{"formula": "Zn2VSe4", "sg": "I-4", "case": "+2.4% biaxial strain in the (001) plane, other dimensions held", "xc": "PBEsol", "magnetic moment [μ_B/atom]": 0.1}
{"formula": "rhombohedral Ga₃In₄P₆Sb", "sg": "R3m", "xc": "HSE06", "atomic volume [Å^3/atom]": 25}
{"formula": "monoclinic SnCd₅STeSe₄", "sg": "Cm", "xc": "r²SCAN", "electronic density of states near the Fermi level (within about 0.4 eV) [states/eV per atom]": 0.086}
{"formula": "tetragonal CaK₂Br₄", "sg": "I4/mmm", "xc": "HSE06", "computed min. direct gap [eV]": 5.273, "harmonic mean of the directional hole effective masses [m_e]": 1.858}
{"formula": "monoclinic Ag₂Mn₂AsS₆", "sg": "C2/c", "xc": "r²SCAN", "remark": "doubtful: the cells may differ in a second way, such as a distortion that only some of them made, so their differences needn't come from the stated change", "maximum spin magnetic moment on a single atom [Bohr magnetons]": 3.635}
{"formula": "orthorhombic NiCo₃Y₂Si₄", "sg": "C222", "xc": "PET-OMat-S (machine-learned potential)", "lowest optical phonon frequency at Γ (imaginary shown as negative) [1/cm]": 121.3}
{"formula": "hexagonal ZrSi₂", "sg": "P6₄22", "case": "in the TaSi₂ lattice", "xc": "HSE06", "electronic density of states near the Fermi level (within about 0.2 eV) [states/eV per atom]": 0.305}
{"formula": "trigonal ordered SnPbS₀.₅Se₁.₅", "sg": "P3m1", "case": "at 1.5 GPa", "xc": "GW (G0W0@HSE06)", "computed bandgap [eV]": 1.2}
{"formula": "monoclinic PdGeO₃", "sg": "C2/m", "xc": "MVS", "electron effective mass [m_e]": 1.36}
{"formula": "orthorhombic SnSSe", "sg": "Cmc2₁", "xc": "HSE06+D3", "relative energy E_rel (reference: Pmn21 ordering) [meV per atom]": 10.22}
{"formula": "CrCo", "sg": "P4/mmm", "xc": "mBEEF", "computed bandgap [eV]": 0.0}
{"formula": "rhombohedral Cu₃TeO₃F₃", "sg": "R3", "xc": "PBEsol", "lowest optical phonon frequency at Γ (imaginary shown as negative) [1/cm]": 52.73}